According to r2SCAN with independent particles and HSE06's gap, K2NaCu3As2 in R3m (gap: HSE06, wavelength: 589, thickness: 500) has a polarization-dependent absorption edge shift of 0.70 eV, an absorption coefficient at 589 nm of 9.58 per μm, a photovoltaic efficiency limit for an absorber thickness of 500 nm of 26.4 % and an independent-particle electronic dielectric constant of 7.88.

At the r2SCAN with independent particles and HSE06's gap level, Rb2ZnO2 in Cmcm, no. 63 (gap: HSE06, wavelength: 589, thickness: 500) shows a polarization-dependent absorption edge shift of 1.13 eV, an absorption coefficient at 589 nm of 0.00 per μm, a photovoltaic efficiency limit for an absorber thickness of 500 nm of 14.1 % and an independent-particle electronic dielectric constant of 3.11.

At the r2SCAN+D4 with independent particles and HSE06's gap level, Li2TiS3 in C2/m, no. 12 shows a polarization-dependent absorption edge shift of 0.11 eV.

At the an independent-particle absorption spectrum (r2SCAN, shifted to G0W0's gap) level, RbLaO2 in R-3m shows a polarization-dependent absorption edge shift of 0.19 eV and a calculated absorption onset relative to the band gap of 0.05 eV.

According to r2SCAN+rVV10 with independent particles and HSE06's gap, AgWO3(OH)·H2O in P2_1, no. 4 (gap: HSE06, wavelength: 589, thickness: 500) has a polarization-dependent absorption edge shift of 0.31 eV, an absorption coefficient at 589 nm of 0.00 per μm, a photovoltaic efficiency limit for an absorber thickness of 500 nm of 1.2 %, an independent-particle electronic dielectric constant of 4.27 and an Abbe number V_d of 18.9.

According to r2SCAN+D4 with independent particles and HSE06's gap, AsSI in P2_1/c, no. 14 has a polarization-dependent absorption edge shift of 0.15 eV.

At the r2SCAN with independent particles and HSE06's gap level, Na2SnI4 in P-1, no. 2 (gap: HSE06, wavelength: 589, thickness: 500) shows a polarization-dependent absorption edge shift of 0.87 eV, an absorption coefficient at 589 nm of 0.00 per μm, a photovoltaic efficiency limit for an absorber thickness of 500 nm of 13.4 % and an independent-particle electronic dielectric constant of 4.80.

At the r2SCAN with independent particles and HSE06's gap level, Li3S2 in P21/c (gap: HSE06, wavelength: 330, thickness: 500) shows a polarization-dependent absorption edge shift of 0.31 eV, an absorption coefficient at 330 nm of 3.01 per μm, a photovoltaic efficiency limit for an absorber thickness of 500 nm of 1.1 %, an independent-particle electronic dielectric constant of 4.00 and an Abbe number V_d of 20.2.

At the r2SCAN with independent particles and HSE06's gap level, Ba2HfSbO6 in Cmmm, no. 65 (gap: HSE06, wavelength: 589, thickness: 500) shows a polarization-dependent absorption edge shift of 0.02 eV, an absorption coefficient at 589 nm of 0.00 per μm, a photovoltaic efficiency limit for an absorber thickness of 500 nm of 7.4 % and an independent-particle electronic dielectric constant of 4.71.

According to r2SCAN with independent particles and HSE06's gap, K3CuAg2As2 in C2/m, no. 12 (gap: HSE06, wavelength: 589, thickness: 500) has a polarization-dependent absorption edge shift of 0.75 eV, an absorption coefficient at 589 nm of 5.79 per μm, a photovoltaic efficiency limit for an absorber thickness of 500 nm of 24.8 % and an independent-particle electronic dielectric constant of 7.38.

At the r2SCAN with independent particles and HSE06's gap level, Ba2SbO4 in C2/m (gap: HSE06, wavelength: 589, thickness: 500) shows a polarization-dependent absorption edge shift of 1.50 eV, an absorption coefficient at 589 nm of 0.00 per μm, a photovoltaic efficiency limit for an absorber thickness of 500 nm of 9.6 % and an independent-particle electronic dielectric constant of 4.79.

According to r2SCAN+rVV10 with independent particles and HSE06's gap, LuScW2N6 in Pc, no. 7 (gap: HSE06, wavelength: 800, thickness: 500) has a polarization-dependent absorption edge shift of 0.14 eV, an absorption coefficient at 800 nm of 0.00 per μm, a photovoltaic efficiency limit for an absorber thickness of 500 nm of 17.2 % and an independent-particle electronic dielectric constant of 11.37.

According to r2SCAN+rVV10 with independent particles and HSE06's gap, Sr13Sn5Te18 in Cm, no. 8 (gap: HSE06, wavelength: 589, thickness: 500) has a polarization-dependent absorption edge shift of 0.85 eV, an absorption coefficient at 589 nm of 13.20 per μm, a photovoltaic efficiency limit for an absorber thickness of 500 nm of 31.3 % and an independent-particle electronic dielectric constant of 8.68.

According to r2SCAN with independent particles and HSE06's gap, K6BaS4 in P4_2/nmc, no. 137 (gap: HSE06, wavelength: 589, thickness: 500) has a polarization-dependent absorption edge shift of 0.00 eV, an absorption coefficient at 589 nm of 0.00 per μm, a photovoltaic efficiency limit for an absorber thickness of 500 nm of 1.0 %, an independent-particle electronic dielectric constant of 3.13 and an Abbe number V_d of 14.5.

According to r2SCAN+rVV10 with independent particles and G0W0's gap, LiSrP in P4/nmm, no. 129 (gap: G0W0, wavelength: 589, thickness: 100) has a polarization-dependent absorption edge shift of 0.46 eV, an absorption coefficient at 589 nm of 6.40 per μm, a photovoltaic efficiency limit for an absorber thickness of 100 nm of 16.9 % and an independent-particle electronic dielectric constant of 6.67.

At the r2SCAN with independent particles and HSE06's gap level, Ca3Ga4MoO12 in Ia-3 (gap: HSE06, wavelength: 589, thickness: 500) shows a polarization-dependent absorption edge shift of 0.00 eV, an absorption coefficient at 589 nm of 0.00 per μm, an independent-particle electronic dielectric constant of 4.25 and an Abbe number V_d of 13.8.